## Pt3CoO6 (space group Cmmm, no. 65)
r2SCAN+U results
elastic shear modulus: 81.5 GPa
tensile modulus: 218 GPa

## Bi2Au3KCs2 (space group R3m, no. 160)
r2SCAN+rVV10 results
elastic shear modulus: 8.4 GPa
tensile modulus: 21.9 GPa

## ScZnGa (space group P63mc)
DFT (r2SCAN) results
elastic shear modulus: 73.7 GPa
tensile modulus: 174 GPa

## NaMnO2 (space group P21/c)
r2SCAN+U results
elastic shear modulus: 54.1 GPa
tensile modulus: 130 GPa

## ZnCo2Ti (space group Fm-3m, no. 225)
DFT-PBE results
elastic shear modulus: 93 GPa
tensile modulus: 238 GPa

## SbAsO4 (space group P2_1/m, no. 11)
r2SCAN+rVV10 results
elastic shear modulus: 21 GPa
tensile modulus: 53 GPa

## GaAuGd (space group Imm2, no. 44)
DFT (r2SCAN) results
elastic shear modulus: 50 GPa
tensile modulus: 128 GPa

## Bi2GaBaCs (space group Ima2, no. 46)
r2SCAN+rVV10 results
elastic shear modulus: 8.2 GPa
tensile modulus: 21.8 GPa

## OsRe2U2 (space group Cmcm, no. 63)
DFT (r2SCAN) results
elastic shear modulus: 74.2 GPa
tensile modulus: 197 GPa

## Ti3Pd3Si2As (space group P-62m)
DFT (r2SCAN) results
elastic shear modulus: 82 GPa
tensile modulus: 211 GPa

## cubic NbKO3
DFT (r2SCAN) results
elastic shear modulus: 125 GPa
tensile modulus: 310 GPa

## RhW2B2 (space group Cmmm, no. 65)
DFT (r2SCAN) results
elastic shear modulus: 130 GPa
tensile modulus: 343 GPa

## Ni4MgSc (space group F-43m, no. 216)
DFT (r2SCAN) results
elastic shear modulus: 73 GPa
tensile modulus: 189 GPa

## Rh2CaB2 (space group Fddd, no. 70)
DFT (r2SCAN) results
elastic shear modulus: 57 GPa
tensile modulus: 154 GPa

## Zr2KAsTe2 (space group P6_3/mmc, no. 194)
DFT (r2SCAN) results
elastic shear modulus: 30 GPa
tensile modulus: 76 GPa

## Li2SiO3 (space group Cmc2_1, no. 36)
DFT (r2SCAN) results
elastic shear modulus: 55 GPa
tensile modulus: 135 GPa

## W2N3 (space group I4/mmm, no. 139)
DFT-PBE results
elastic shear modulus: 133 GPa
tensile modulus: 347 GPa

## ReNbO6 (space group P-1, no. 2)
r2SCAN+rVV10 results
elastic shear modulus: 46.3 GPa
tensile modulus: 114 GPa

## Na2Cu2ZnTe3 (space group P63mc)
DFT (r2SCAN) results
elastic shear modulus: 20 GPa
tensile modulus: 51 GPa

## Fe2HfSi2 (space group Pbcm, no. 57), spin polarization neglected
DFT-PBE results
elastic shear modulus: 102 GPa
tensile modulus: 263 GPa

## Ni2Mo2ZrB4 (space group Immm, no. 71)
DFT (r2SCAN) results
elastic shear modulus: 159 GPa
tensile modulus: 397 GPa

## ScCeS2 (space group Fd-3m, no. 227)
DFT-PBE results
elastic shear modulus: 44 GPa
tensile modulus: 114 GPa

## Th2ScPS4 (space group Pbam, no. 55)
DFT (r2SCAN) results
elastic shear modulus: 43 GPa
tensile modulus: 111 GPa

## Be3B2O6 (space group Cm)
DFT (r2SCAN) results
elastic shear modulus: 158 GPa
tensile modulus: 378 GPa